* low-density amorphous InGaZnO$_4$ (5.53 g/cm³), Zn atom (bonded to 4 O; 3.97 Å from the defect) at interstitial H (charge +1; as a hydroxyl; nearest metals In at 2.6 Å, In at 2.6 Å, Zn at 2.8 Å, Ga at 3.0 Å and Ga at 3.0 Å): r2SCAN (remark: such values missed their lab check; a learned potential made the glass) QCC C_Q for Zn-67 23.4 MHz, asymmetry parameter of the nuclear quadrupole interaction 0.71